Calculated properties

r2SCAN+rVV10 run on GaN, layered hexagonal, buckling suppressed by constraint, cation-site dopants Zn (8.33%) and Ti (8.33%), 0% biaxial strain relative to the wurtzite phase's (0001) plane, one Ga40Zn4Ti4N48 SQS cell finished: effective coordination of Ga atoms = 3.1, mean Ga bond length = 1.853 Å, effective coordination of Zn atoms = 3.0, mean Zn bond length = 1.896 Å, effective coordination of Ti atoms = 3.6, mean Ti bond length = 1.896 Å
r2SCAN+rVV10 run on GaN, layered hexagonal, buckling suppressed by constraint, cation-site dopants Sr (8.33%) and Si (8.33%), unstressed, disorder represented by a single Ga40Sr4Si4N48 quasirandom cell finished: effective coordination of Ga atoms = 3.7, mean Ga bond length = 1.964 Å, effective coordination of Sr atoms = 4.6, mean Sr bond length = 2.356 Å, effective coordination of Si atoms = 4.5, mean Si bond length = 1.859 Å
r2SCAN+rVV10 run on GaN, layered hexagonal, buckling suppressed by constraint, cation-site dopants Li (16.7%) and Nb (16.7%), unstressed, disorder represented by a single Ga32Li8Nb8N48 quasirandom cell finished: effective coordination of Ga atoms = 3.7, mean Ga bond length = 1.957 Å, effective coordination of Li atoms = 4.1, mean Li bond length = 2.082 Å, effective coordination of Nb atoms = 4.1, mean Nb bond length = 1.978 Å